r2SCAN gives the (110) facet of CoNiAl2 in Fm-3m a surface energy of 2.1 J/m².

r2SCAN predicts that Hf26Nb2Mo4C19N13 in P4/mmm has a volume of 12 Å³ per atom.

r2SCAN predicts that Li2MgNi in F-43m has a bulk modulus of 45 GPa.

r2SCAN+U gives a neutral O vacancy in Sr12Fe7WO28 in P4mm a change of the net moment by a vacancy of 2 μB.

r2SCAN gives the (130) facet of W3NiB3 in Cmcm (spin-paired calculation) a work function of 5.0 eV.

r2SCAN predicts that the (10-1) surface of NdYB2N4 in C2 (remark: 4f levels left out) has an ionization energy of 3.2 eV.

r2SCAN+rVV10 predicts that Ti4Nb2ZnSb in Pmmm has a density of 6.83 g/cm³, a cohesive energy of 4.94 eV/atom and a states at Fermi level of 0.896 per eV per atom.

HSE06 gives NiSnTeO6 in P-31c a volume of 11 Å³ per atom.

HSE06 predicts that HfTi3Si4O16 in P-4m2 has a theoretical band gap with spin-orbit coupling of 4.29 eV.

r2SCAN+rVV10 predicts that LiCr4Rh(CO)20(C2HNF2)3(CN)F2 in P1 has a bulk modulus of 14 GPa.

r2SCAN predicts that the (11-1) facet of BaIrAs2 in C2/m has a surface energy of 0.7 J/m².

r2SCAN+U gives Co2TeO6 in P321 a shear modulus of 79 GPa and a Young's modulus of 207 GPa.

HSE06 gives stannite Cu2HgSiTe4 a theoretical band gap of 0.8 eV.

r2SCAN+rVV10 predicts that NbPt5Si in P4/mmm has a formation energy of -0.7 eV per atom.

r2SCAN predicts that Sc3Cu5 in P-62m has a formation energy of -0.2 eV per atom.

r2SCAN gives Ba7CaAl12GeO24 in R3m a theoretical least direct gap of 1.10 eV.

r2SCAN gives Sc4Ta2C5 in P-3m1 a density of 6.89 g/cm³, an energy above competing phases of 52 meV/atom, a cohesive energy of 7.08 eV/atom and a states at Fermi level of 0.25 per eV per atom.

r2SCAN gives Nb3C2S2 in P-3m1 a shear modulus of 46 GPa and a Young's modulus of 113 GPa.

r2SCAN+rVV10 predicts that the (010) facet of Sc3ZrGaSi2Te in Cmcm has a work function of 3.9 eV.

r2SCAN gives Tl7Ru8O28 in R-3m (remark: the magnetic order is undecided) a largest atomic moment of 1.26 μB, a magnetisation of 0.00 T, a size of the spin polarisation at Fermi level of 6 % and a lead of parallel spins over the best other order of -28 meV per magnetic atom.

r2SCAN predicts that As2O5 in P2_12_12_1 has a bulk modulus of 97 GPa. In the lab, it shows a bulk modulus of 78.1 GPa.

r2SCAN+rVV10 predicts that Tl2Cd7Te10 in C2 has a volume of 35 Å³ per atom.

PBEsol predicts that CuZr2N2Se2 in P2/m has a formation energy of -1.2 eV per atom.

r2SCAN gives helium at an interstitial site in PaPt2In in P2_1/m a binding energy of one added He atom of -2.12 eV, a volume that one added He atom takes up of 12.2 Å³ and a change of the cell's net moment with one He atom added of 0.00 μB.

r2SCAN gives CaCo2B2 in Fddd a volume of 12 Å³ per atom.

r2SCAN gives NaBiSiO5 in P-1 a density of 5.54 g/cm³, an energy above competing phases of 43 meV/atom and a cohesive energy of 4.70 eV/atom.

the study of a molecule's splitting in DFT (r2SCAN, on a path from the gas that only a learned potential relaxed) gives the (11-1) facet of Cs3InO3 in C2/m (remark: on (11−1)) a barrier to splitting gaseous H2 in r2SCAN of 0 eV.

RPBE gives the (001) surface of Mo10Ru15Ir14Zn21 in C2/m (remark: on the second side of (001), nearest to Ru) a barrier to splitting gaseous CH4 in RPBE of 0.98 eV, a transition-state energy for splitting CH4 in RPBE of 0.98 eV and an energy of CH4's fragments side by side in RPBE of 0.79 eV.

r2SCAN gives ScCo2 in P6_3/mmc a shear modulus of 20 GPa and a Young's modulus of 58 GPa.

r2SCAN+rVV10 predicts that In3N2 in P3m1 has a formation energy of -0.1 eV per atom.

G0W0 with spin-orbit coupling predicts that PbMo2O5(SeO3)2 in P-1 has a theoretical band gap of 4.1 eV.

r2SCAN gives the (001) facet of Ba2La3Al2O9 in I4/mmm a surface energy of 0.3 J/m².